We ran r²SCAN on a near-interface Ga vacancy, Al$_2$O$_3$ on (0001) GaN (0.8 Å inside GaN from interface 1, Al$_2$O$_3$/GaN on the (0001) Ga face) (remark: one site in one model; includes a wider rearrangement of the stack; the same calculation in HSE06 missed its lab check) and found that its transition level above valence band of GaN (-2/-3) is 1.67 eV.